Simulation summary

NaLiThF6 [P4_2nm, #102] was studied in HSE06, where its calculated energy gap equals 8.90 eV.
Within r²SCAN+rVV10, La3ZrO [Pm-3m, #221] is found to have a lanthanum 5d occupation number per atom of 2.2, an E_F-referenced center of mass of the occupied La 5d partial DOS of -1.33 eV, a lanthanum 4f occupation number per atom of 0.2, an E_F-referenced center of mass of the occupied La 4f partial DOS of -1.79 eV, a zirconium 4d occupation number per atom of 2.7 and an E_F-referenced center of mass of the occupied Zr 4d partial DOS of -0.82 eV.